Simulation summary

| compound | system | theory | remark | increase in infrared intensity per cell (equivalent single line of the same height) [km/mol] |
|---|---|---|---|---|
| amorphous SiO2 surface with 4.1 OH groups per nm² | gain peak (mostly the wag of CH2 bonded to two C) in the infrared difference spectrum (after less before, reacting groups only, field normal to the surface, 20 cm-1 line width) of the step O-H* + O-Si(nPr)Cl2* → (O)2Si(nPr)Cl* + HCl (earlier: Si(nPr)Cl3 binds at O-H and loses Cl as HCl), computational cell 1.5 nm² in area | r2SCAN+rVV10 | not checked against measurements; one small patch, and a learned potential made the glass; the product may have lower forms | 1.3 |
| pristine Mo(110) | gain peak (mostly the C-C stretch of CH bonded to two C and Mo) in the infrared difference spectrum (after less before, reacting groups only, field normal to the surface, 20 cm-1 line width) of the step C5H5* → C5H4* + H* (earlier: Cp is adsorbed alone), computational cell 1.1 nm² in area | r2SCAN+rVV10 | not checked against measurements; the product may have lower forms | 4.1 |